Computed values

Task: estimate the GAM result for the rubidium barium antimonide RbBaSb [P6_3/mmc, hexagonal].
Answer: single-crystal elastic constant C44 13.96 GPa, Poisson's ratio (Voigt–Reuss–Hill average) 0.256, speed of sound (longitudinal, polycrystalline) 2.676 km/s, v_t (polycrystal) 1.533 km/s and elastic Debye temperature θ_D 143.8 K

Task: estimate the SevenNet-l3i5 (machine-learned potential) result for the calcium lanthanum platinum oxide CaLa2PtO [P4/mmm, tetragonal].
Answer: single-crystal elastic constant C44 17.03 GPa, Poisson's ratio (Voigt–Reuss–Hill average) 0.369, speed of sound (longitudinal, polycrystalline) 3.440 km/s, v_t (polycrystal) 1.570 km/s and elastic Debye temperature θ_D 183.4 K

Q: What does PET-MAD-S 1.6 (machine-learned potential) give for LaMg6Al2 [P4/mmm]?
A: The single-crystal elastic constant C44 is 34.76 GPa, the Poisson's ratio (Voigt–Reuss–Hill average) is 0.289, the speed of sound (longitudinal, polycrystalline) is 5.494 km/s, the v_t (polycrystal) is 2.993 km/s and the elastic Debye temperature θ_D is 347.4 K.

Q: What does PET-OMAD-S (machine-learned potential) give for HfSiSe [P4/nmm, tetragonal]?
A: The single-crystal elastic constant C44 is 85.72 GPa, the Poisson's ratio (Voigt–Reuss–Hill average) is 0.232, the speed of sound (longitudinal, polycrystalline) is 4.894 km/s, the v_t (polycrystal) is 2.890 km/s and the elastic Debye temperature θ_D is 366.4 K.

Q: What does PET-OMAD-S (machine-learned potential) give for NaRbAu2 [P4/mmm]?
A: The single-crystal elastic constant C44 is 13.37 GPa and the Poisson's ratio (Voigt–Reuss–Hill average) is 0.310.

Task: estimate the SevenNet-l3i5 (machine-learned potential) result for MnNb2Rh3 intermetallic [P4/mmm, tetragonal] (remark: not the ground state; doubtful: it relaxed to a cell whose proportions differ from the given one's by over 8%).
Answer: single-crystal elastic constant C44 51.94 GPa, Poisson's ratio (Voigt–Reuss–Hill average) 0.399, speed of sound (longitudinal, polycrystalline) 4.602 km/s, v_t (polycrystal) 1.889 km/s and elastic Debye temperature θ_D 255.7 K

Q: What does SevenNet-l3i5 (machine-learned potential) give for the rubidium cadmium indium chloride RbCdInCl6 [P312, trigonal]?
A: The single-crystal elastic constant C44 is 4.19 GPa, the Poisson's ratio (Voigt–Reuss–Hill average) is 0.364, the speed of sound (longitudinal, polycrystalline) is 2.597 km/s, the v_t (polycrystal) is 1.202 km/s and the elastic Debye temperature θ_D is 126.4 K.

Q: What does PET-MAD-S 1.6 (machine-learned potential) give for Cs2AsF5 [I4mm, tetragonal]?
A: The single-crystal elastic constant C44 is 7.72 GPa, the Poisson's ratio (Voigt–Reuss–Hill average) is 0.315, the speed of sound (longitudinal, polycrystalline) is 2.626 km/s, the v_t (polycrystal) is 1.364 km/s and the elastic Debye temperature θ_D is 161.6 K.